{"compound": "α-cristobalite SiO2(101) with 4.9 single silanols per nm²", "system": "reaction O-AlMe(OiPr)* + OH → O-Al(OH)(OiPr)* + Me (ligand's substitution by a radical; following O-H* + AlMe2(OiPr) → O-AlMe(OiPr)* + CH4; the grafted Al is bonded to one O and one OH of the surface), 1.63 nm² cell", "method": "ωB97M-V//r2SCAN+rVV10 with a CCSD(T) cluster correction", "remark": "not checked against measurements; a barrierless path may exist; an electron probably moves on adsorption; the saddle may be that of another motion; the surface has already gained unpaired spins", "activation barrier relative to the adsorbed state [eV]": 0.34}